Calculated properties

Formula, Space group, System, Theory, E_ad of H using RPBE [eV], DFT-RPBE OH adsorption energy [eV], ΔE_H* − ΔE_OH* from RPBE [eV]
orthorhombic Zr2Ge3, "Pmmn, #59", "(001) surface plane, slab: large", RPBE, 0.06, 0.24, -0.17